First-principles data

| formula | system | functional | remark | binding energy Eb of the carbon 1s level with respect to the vacuum level of the surface without adsorbates (calibrated to one measured line) [eV] |
|---|---|---|---|---|
| a-SiO2 functionalized with OH at 4.1 groups/nm² | C atom (in a molecule with no bond to the surface; bonded to 3 H and C) of intact adsorbed HexSH, surface coverage 0.69 nm⁻² | HSE06 ΔSCF on r2SCAN+rVV10 geometries | its lab check passed, but had no case like this; one small patch, and a learned potential made the glass; the surface is metastable, as it has a lower form | 289.57 |